r2SCAN predicts that manganese indium germanide (Mn2In2Ge) in P-3m1 has a density of 7.02 g/cm^3, an energy above the lowest-energy combination of other phases of 73 meV/atom, an energy of cohesion of 3.07 eV per atom and a total density of states (TDOS) at E_F of 0.52 per eV per atom. r2SCAN+rVV10 predicts that sodium gallium phosphide (NaGaP) in C2/m has a ⟨γ⟩_Wulff of 0.40 J/m2, a relative area of the most exposed facet family in the Wulff construction of 48 %, a flatness of the equilibrium crystal shape of 2.021, an elongation of the equilibrium morphology of 1.14, a sphericity of the Wulff shape of 0.79 and a formation energy E_f of 5 nm NPs of -0.354 eV per atom. r2SCAN+U gives calcium cobalt oxide (CaCo4O8) in C2/m a formation energy from the elements of -1.45 eV per atom. r2SCAN gives cerium manganese copper arsenide (Ce2Mn3Cu9As7) in P-6 a calculated bandgap of 0.00 eV. r2SCAN predicts that Co at an interstitial site (Co_i) in yttrium rhodium germanide (YRh4Ge6) in I-42m has an interstitial cobalt binding energy of -0.50 eV, a ΔV_rel(Co_i) of 3.3 Å^3 and a total magnetic moment of the cell with one extra Co atom relative to the pristine cell of 0.00 Bohr magnetons. r2SCAN+rVV10 predicts that Sc4Zr3O12 (scandium zirconate) in P-1 has an atomic volume of 11.7 Å^3/atom. r2SCAN gives La2Pt7Al12 intermetallic in P-6 a formation energy from the elements of -1.08 eV per atom. r2SCAN predicts that the (103) surface of Sr3Au4Ga4 in Immm has a surface energy γ of 0.78 J/m2. r2SCAN gives YPtSn intermetallic in P-62m a magnetic moment per atom of 0.00 μ_B/atom. r2SCAN predicts that copper germanide (Cu19Ge) in P4/mmm has a density of 9.15 g/cm^3, an energy of cohesion of 3.88 eV per atom and a total density of states (TDOS) at E_F of 0.305 per eV per atom. band alignment (HSE06, as a correction to r2SCAN+rVV10) gives a (10-1)-oriented surface of lithium gallium molybdenum oxide (LiGaMo2O8) in P-1 (remark: about 0.5 eV less on a face of like energy) a barrier height min(Φ_e, Φ_h) from CdTe at the HSE06 level of -0.25 eV and a HSE06 conduction band offset relative to CdTe for the most stable surface of -0.25 eV. r2SCAN+rVV10 predicts that the CaF2-type cobalt disilicide(331) surface (ISPIN = 1) has a surface energy γ of 2.13 J/m2. r2SCAN gives a (101)-oriented surface of scandium platinum silicide (Sc2Pt3Si5) in Ibam a vacuum work function of 4.44 eV. r2SCAN gives Zr4GeC2 in Cmcm a shear modulus of 100 GPa and an elastic modulus (E) of 251 GPa. HSE06 predicts that iron tantalum telluride (FeTaTe3) in P21/m has a calculated bandgap of 0.28 eV. r2SCAN+U predicts that orthorhombic lanthanum titanium trioxide in Pnma has a formation energy from the elements of -3.58 eV per atom.